{"formula": "bare W(110) surface", "case": "reaction [C2H5S]* + HfCl4 → Cl* + [C2H5S]HfCl3 at a full inhibitor layer of ethanethiol (bound by EtSH → C2H5S* + ½ H2; 6.1 per nm²), slab cell with a surface area of 1.48 nm²", "xc": "r2SCAN+rVV10", "remark": "not checked against measurements; the separated products may be too high", "reaction energy (from the separated reactants to the separated products) [eV]": 1.50}
{"formula": "GaN, layered hexagonal, buckling suppressed by constraint, Sc dopant on 25% of cation sites", "case": "Ga36Sc12N48 SQS supercell, one configuration, coherent with wurtzite (0001) at +3% biaxial strain", "xc": "LDA", "remark": "not checked against measurements", "energy relative to the wurtzite film [meV per formula unit]": 224.3}
{"formula": "monoclinic Nb6C5", "sg": "C2/m", "xc": "rev-vdW-DF2", "remark": "not checked against measurements", "harmonic enthalpy of formation at 298 K [eV/atom]": -0.699}
{"formula": "NH2/NH-terminated amorphous Si3N4 (4.3 NH2/nm², 4.3 NH/nm²)", "case": "reaction N-H* + HfCl4 → N-HfCl3* + HCl at a full inhibitor layer of pivalic acid (bound by tBuCOOH + NH2* → C5H9O2* + NH3; 3.4 per nm²), slab cell with a surface area of 1.16 nm²", "xc": "r2SCAN+rVV10", "remark": "not checked against measurements; from a constrained structure, not a true saddle; its edge-sharing tetrahedra may be unusually reactive; one patch of a glass that a learned potential made; the slab has a lower form", "transition-state energy (relative to the separated reactants) [eV]": 3.11, "activation barrier (from the adsorbed state) [eV]": 3.49, "shift of the transition-state energy by the inhibitor (inhibited less uninhibited surface, each at its best site) [eV]": 4.40}
{"formula": "Ni2Si", "sg": "Pnma", "case": "vacant nickel site, Wyckoff multiplicity 4, site symmetry .m., lowest-energy configuration found", "xc": "r2SCAN + dilute-defect thermodynamics with r2SCAN vibrations", "remark": "this method missed its lab check on diffusion in compounds", "log10 of the equilibrium concentration per lattice site at 400 °C (stoichiometric crystal)": -6.8, "log10 of the equilibrium concentration per lattice site at 400 °C (0.2 at.% excess Ni)": -8.3, "log10 of the equilibrium concentration per lattice site at 400 °C (0.2 at.% excess Si)": -2.5}
{"formula": "CHC-covered Al-terminated RuAl(100)", "case": "lateral cell area: 1.07 nm²", "xc": "r2SCAN+rVV10//rev-vdW-DF2", "remark": "not checked against measurements", "mean formation energy per adsorbate (0.9 per nm², against CH4(g) and H2(g)) [eV]": 3.90, "mean formation energy per adsorbate (1.9 per nm², against CH4(g) and H2(g)) [eV]": 3.89, "mean formation energy per adsorbate (3.7 per nm², against CH4(g) and H2(g)) [eV]": 3.87, "mean formation energy per adsorbate (5.6 per nm², against CH4(g) and H2(g)) [eV]": 3.87, "mean formation energy per adsorbate (7.4 per nm², against CH4(g) and H2(g)) [eV]": 3.89, "mean formation energy per adsorbate (8.4 per nm², against CH4(g) and H2(g)) [eV]": 3.92}
{"formula": "outward diffusion of C at the Ru(10-10) surface", "case": "1.4 C atoms/nm², from its most stable site 2.15 to 4.3 Å deep to that up to 2.15 Å deep", "xc": "rev-vdW-DF2", "overall barrier (without zero-point energy) [eV]": 1.60, "zero-point correction to the barrier [eV]": -0.01, "rate prefactor (300 °C) [s⁻¹]": 7.7e+12}
{"formula": "zinc blende GaN with Mg on 16.7% of the cation sites and Nb on 8.33% of the cation sites", "case": "stress-free, one quasi-random Ga36Mg8Nb4N48 cell", "xc": "r2SCAN+rVV10", "mean Bader charge of Ga [e]": 1.63, "mean Bader charge of Nb [e]": 2.34, "mean Bader charge of Mg [e]": 1.69, "mean Bader charge of N [e]": -1.70}
{"formula": "AlSb", "case": "silicon interstitial", "xc": "DD-RSH-CAM", "remark": "a lower state may be missing; spin-orbit coupling matters here, and is left out; a charge may not be stable; this method missed its lab check", "transition level above valence band (+2/+1) [eV]": 0.79, "transition level below conduction band (+2/+1) [eV]": 1.00, "transition level above valence band (+1/0) [eV]": 0.98, "transition level below conduction band (+1/0) [eV]": 0.81}
{"formula": "inward diffusion of S at the Al-terminated θ-CuAl2(001) surface", "case": "1.4 S atoms/nm², from its most stable site on the surface to that 2.15 to 5 Å deep", "xc": "r2SCAN+rVV10 on rescaled rev-vdW-DF2 geometries", "remark": "not checked against measurements", "overall barrier (without zero-point energy) [eV]": 4.16}
{"formula": "Ta", "sg": "Im-3m", "case": "free-standing 1.33 nm diameter [110] nanowire, 36-atom repeat unit, axial transport at 300 K", "xc": "PBEsol on rescaled r2SCAN geometries", "remark": "not checked against measurements; functionals differ widely on its moments; the k-mesh may miscount a channel", "ballistic conductance [G₀]": 11.5, "ballistic conductance per cross-sectional area [×10¹⁵ S/m²]": 0.648, "ratio to the bulk's ballistic conductance per area": 0.362, "ratio to the bulk's conductivity (at the same constant relaxation time)": 0.125}
{"formula": "silanol-terminated SiO2 (α-cristobalite, (101) face) with 4.9 single ≡Si–OH sites per nm²", "case": "reacted MeCHO (turned into C2H5O2 (with OH from the slab, on Si)), θ = 0.61 nm⁻²", "xc": "r2SCAN on r2SCAN+rVV10 geometries", "remark": "other products may be lower", "shift of the vacuum level by the adsorbate (relative to the adsorbate-free surface) [eV]": -0.16}
{"formula": "the gas-phase dissociative ionization e⁻ + LuH2 → LuH⁺ + H + 2 e⁻", "xc": "ωB97M-V//ωB97X-D3(BJ)", "remark": "not checked against measurements", "thermochemical threshold energy at 0 K [eV]": 9.01}
{"formula": "unimolecular gas-phase decomposition of SeCl(SH) to SeCl + SH", "xc": "r2SCAN-D4//ωB97X-D3(BJ)", "remark": "not checked against measurements", "bond dissociation energy at 0 K [eV]": 2.41}
{"formula": "free pair of neutral potassium and niobium atoms", "case": "CM-frame energies, classical scattering off the repulsive wall of the lowest electronic state found", "xc": "scalar-relativistic CCSD(T)", "remark": "not checked against measurements; less sure, as one determinant describes the pair poorly", "momentum-transfer cross section (at 100 eV) [Å²]": 4.19, "momentum-transfer cross section (at 300 eV) [Å²]": 2.50, "momentum-transfer cross section (at 1000 eV) [Å²]": 1.28, "momentum-transfer cross section (at 3000 eV) [Å²]": 0.615}
{"formula": "In-Ga-Zn oxide (amorphous, 2:1:1 metal atomic ratio)", "case": "O atom (bonded to 2 In and 1 Zn; to 2 In and 2 Zn without the defect; 3.30 Å from the defect) at an O vacancy holding one H (charge -1; as H on metal; the missing O was bonded to 4 In; nearest metals In at 1.9 Å, In at 2.4 Å, In at 2.7 Å, In at 2.9 Å and In at 3.5 Å)", "xc": "LAK on r2SCAN geometries", "remark": "such values missed their lab check; a learned potential made the glass; it may ionize in a larger cell; metals trap two of the electrons, and in HSE06 such forms are almost never as stable as charge +1", "quadrupole coupling C_Q of ¹⁷O [MHz]": 4.10}
{"formula": "clean NiAl(110)", "case": "Cl atom (bonded to Al of the surface; one of 4 alike) of intact adsorbed SnCl4, θ = 1.08 nm⁻²", "xc": "r2SCAN on r2SCAN+rVV10 geometries", "remark": "partly dissociated, with a bond stretched by over 18%; at best metastable, as a reacted form is lower", "Bader charge of Cl (ground state) [e]": -0.77, "Bader charge of Cl (with the core hole, counting its charge) [e]": -0.10, "adsorbate's gain of Bader electrons with the core hole (which overstates the charge transfer)": 0.49}
{"formula": "WC", "sg": "P-6m2", "case": "WC-type structure", "xc": "RPBE", "lattice constant a [Å]": 2.933, "lattice constant c [Å]": 2.857, "lab value": "a = 2.907, c = 2.836 Å (WC type)"}
{"formula": "rock-salt TiN", "sg": "Fm-3m", "case": "interstitial C, in the lowest form on its migration path", "xc": "r2SCAN", "remark": "not checked against measurements", "lowest principal value of the elastic dipole (positive if it expands the crystal) [eV]": 14.9, "middle principal value of the elastic dipole (positive if it expands the crystal) [eV]": 23.9, "highest principal value of the elastic dipole (positive if it expands the crystal) [eV]": 23.9}
{"formula": "Si(001)-(2×1):H surface (termination intact outside the sites involved)", "case": "band of the symmetric B-Cl stretch of Cl bonded to B (mixed with the motion of the slab's own bonds; Si-B stretch of B bonded to two Cl and Si; one mode per cell) at the reacting site after the step BCl3(g) → BCl2* + Cl* (at the two atoms of one dimer (bare Si and bare Si)), A_cell = 2.4 nm²", "xc": "PBEsol", "remark": "not checked against measurements; the product may have lower forms; rough, from few k-points", "infrared intensity (per cell, summed over both in-plane directions) [km/mol]": 1.4}
{"formula": "F on O's site in amorphous Ga2O3", "case": "at an O site originally bonded to Ga at 1.81 Å, Ga at 1.89 Å, Ga at 1.90 Å", "xc": "HISS", "remark": "a learned potential made the glass; not checked against measurements; one site in one model", "reaction energy of filling the O vacancy (negative if favourable) (from ½F2, charge 0 when empty and +1 when filled, Fermi level at the conduction band minimum) [eV]": -3.20, "reaction energy of filling the O vacancy (negative if favourable) (from ½F2, charge +2 when empty and +1 when filled, Fermi level at the conduction band minimum) [eV]": -7.06}
{"formula": "CuAu-I ordered In0.5Ga0.5As", "sg": "P-4m2", "case": "vacant gallium site, total magnetization (μB): 1 for q = -2, 0 for q = -3", "xc": "HISS", "remark": "such values missed their lab check", "vertical photoionization energy (electron release from charge -3) [eV]": 0.40, "vertical emission energy if radiative (hole capture at charge -3) [eV]": 0.54}
{"formula": "amorphous Al2O3 with a surface OH density of 7.2 nm⁻²", "case": "O atom (in a molecule with no bond to the surface; bonded to H and C; donating an H bond to O) of intact adsorbed CF3COOH, θ = 0.90 nm⁻²", "xc": "HSE06 ΔSCF on r2SCAN+rVV10 geometries", "remark": "not checked against measurements; one small patch, and a learned potential made the glass; the surface is metastable, as it has a lower form; at best metastable, as a reacted form is lower", "core-level O 1s binding-energy shift (relative to O bonded to H and C in gaseous CF3COOH) [eV]": -2.87}
{"formula": "gas-phase dissociation GaMe(OH) → Ga(OH) + CH3", "xc": "PBE0-D3(BJ)//ωB97X-D3(BJ)", "remark": "not checked against measurements", "bond dissociation energy at 0 K [eV]": 0.95}